First-principles data

Cd4S2SeTe (#115); DFT (PBEsol); C33 63.25 GPa; C44 21.17 GPa; Poisson's ratio (Voigt–Reuss–Hill average) 0.366; polycrystalline P-wave velocity 3.699 km s⁻¹; shear sound speed (polycrystalline) 1.701 km s⁻¹; elastic-constant Debye temperature TD 188.5 K
Bi2Ge2Te5 (#160); rev-vdW-DF2 (remark: without LO-TO splitting); maximum zone-center phonon frequency (no LO-TO splitting) 174 cm⁻¹